Task: estimate the HSE06 hybrid DFT result for interstitial W in cubic La2O3 [Ia-3] (with the pure elements as reservoirs) (remark: a lower state may be missing; a hybrid suits this metal reservoir poorly; not checked against measurements).
Answer: formation energy with Fermi level in mid gap 2.40 eV, most stable charge with Fermi level in mid gap 4 e, formation energy with Fermi level at valence band top (charge +5) -9.91 eV, formation energy with Fermi level at valence band top (charge +4) -7.49 eV, formation energy with Fermi level at valence band top (charge +3) -4.95 eV and formation energy with Fermi level at valence band top (charge +2) -1.54 eV

Task: estimate the rev-vdW-DF2 with HSE06 band edges result for the Cr_Al defect in Al3GaP4 [P-43m, No. 215] (ordered alloy, chemical potentials referenced to the elemental phases) (remark: not checked against measurements).
Answer: formation energy with Fermi level in mid gap 2.25 eV and most stable charge with Fermi level in mid gap 0.00 e